Computed values

HSE06 hybrid DFT predicts that the (100) surface of Li2PtF6 (P42/mnm) (4.6 Å film) has a conduction band minimum below the vacuum level of 6.91 eV.
PBEsol+D3(BJ) gives ordered Ba0.5Sr0.5Cl2(11-20) surface (R-3m, No. 166) (5.0 Å film) a conduction band minimum below the vacuum level of 1.66 eV.